Calculated properties

TaMo3S8 in P-6m2, point defect As_S (site 1 of 4), site fraction 1/24 by PBE+D3(BJ) -> ΔE_sub 2.37 eV
LiO4Br, point defect Cl_Br in a sheet, site fraction 1/4 by PET-OMat-S (machine-learned potential) -> ΔE_sub -1.56 eV
Mg2Ga3AlO8 in Imm2, point defect Ge_Ga (6-fold site), site fraction 1/6 by PET-OMat-S (machine-learned potential) -> ΔE_sub 2.23 eV
diamond-cubic germanium in Fd-3m, point defect B_Ge, site fraction 1/54 by SevenNet-0 (machine-learned potential) -> ΔE_sub 1.04 eV
BaAgBi in P6_3/mmc, point defect Sr_Ba, site fraction 1/8 by PBE+D3(BJ) (remark: doubtful: it includes the strain energy of another functional's geometry) -> ΔE_sub 0.18 eV
B20 rhodium germanide, point defect Sb_Ge, site fraction 1/16 by GGA-PBEsol -> ΔE_sub 0.84 eV
B27 titanium monosilicide, point defect Sn_Si, site fraction 1/16 by SevenNet-l3i5 (machine-learned potential) -> ΔE_sub 1.95 eV
BaSrTi2O6 in R3m, As substituting for O (6-fold site), 1 in 18 by LDA (remark: doubtful: it includes the strain energy of another functional's geometry) -> ΔE_sub 8.23 eV
Mg6CdZnO8 in P4/mmm, point defect As_O (next to 6 Mg), site fraction 1/16 by SevenNet-0+D3(BJ) (machine-learned potential) -> ΔE_sub 7.20 eV
C11b tungsten disilicide, point defect Nb_W, +2% biaxial strain in the (001) plane, 1/9 doping by GGA-PBEsol -> ΔE_sub -0.52 eV
ordered Ge0.625Si0.375 in P3m1, point defect Ga_Ge (site 4 of 5), site fraction 1/45 by GGA-PBEsol (remark: doubtful: it includes the strain energy of another functional's geometry) -> ΔE_sub 0.16 eV
Nb2TiMoN4 in P-3m1, point defect W_Ti, site fraction 1/4 by GGA-PBE -> ΔE_sub 2.01 eV
InPS4 in I-4, point defect Sn_P, site fraction 1/5 by PET-OMAD-S (machine-learned potential) -> ΔE_sub 0.91 eV
indium monotelluride-II, point defect Br_Te, site fraction 1/16 by RPBE (remark: doubtful: it includes the strain energy of another functional's geometry) -> ΔE_sub -0.55 eV
Ga5AlN3P3 in P3m1, point defect O_N (next to 3 Al and 1 Ga), site fraction 1/9 by GGA-PBEsol -> ΔE_sub -1.70 eV
fluorite-type PtGa2 in Fm-3m, Al substituting for Ga, 1 in 16 by PET-OMat-S (machine-learned potential) -> ΔE_sub -0.51 eV
Zr2Ga in I4/mcm, point defect Zn_Ga, site fraction 1/8 by LDA (remark: doubtful: it includes the strain energy of another functional's geometry) -> ΔE_sub 1.10 eV
CaMg4Y in F-43m, point defect Cd_Mg, site fraction 1/16 by optB88-vdW (remark: doubtful: it includes the strain energy of another functional's geometry) -> ΔE_sub -0.58 eV
ordered Ta0.5Nb0.5N in P-6m2, point defect Bi_Nb (site 1 of 2), site fraction 1/12 by LDA (remark: doubtful: it includes the strain energy of another functional's geometry) -> ΔE_sub 7.45 eV
Heusler LiAg2In in Fm-3m, point defect Lu_Ag, site fraction 1/16 by PET-MAD-S 1.6 (machine-learned potential) -> ΔE_sub -0.03 eV
Zr3TaAl2C2 in P3m1, point defect O_C (next to 6 Zr), site fraction 1/8 by GGA-PBE (remark: doubtful: it includes the strain energy of another functional's geometry) -> ΔE_sub -3.48 eV
Zr3Co2Ni2Si5 in Pmm2, point defect Ru_Co (next to 6 Si and 2 Zr), site fraction 1/4 by RPBE (remark: doubtful: it includes the strain energy of another functional's geometry) -> ΔE_sub -0.14 eV
GePtS2Se2, point defect Cl_Se in a sheet, site fraction 1/12 by GGA-PBEsol (remark: doubtful) -> ΔE_sub 0.17 eV
Ga6PNAs3Sb in P1, point defect Si_As (site 3 of 3), site fraction 1/12 by LDA (remark: doubtful: it includes the strain energy of another functional's geometry) -> ΔE_sub 1.03 eV